First-principles data

We ran r2SCAN on an In atom (bonded to 6 O; 2.61 Å from the defect) at interstitial H (charge +1; as a hydroxyl; nearest metals In at 2.6 Å, Zn at 2.6 Å, In at 2.6 Å, Ga at 2.7 Å and Zn at 2.9 Å) in amorphous InGaZnO4 (cooled at 3 K/ps) (remark: such values missed their lab check, which had only other elements; a learned potential made the glass; includes a lasting rearrangement of the glass) and found that its quadrupole coupling C_Q of ¹¹⁵In is -180 MHz and its field-gradient asymmetry η is 0.74.